Simulation summary

Q: What does PBEsol give for the (11-20) surface of Cd2AsBr (P3m1) (8.3 Å film)?
A: The calculated smallest valence-to-conduction band gap at the same k-point is 0.494 eV.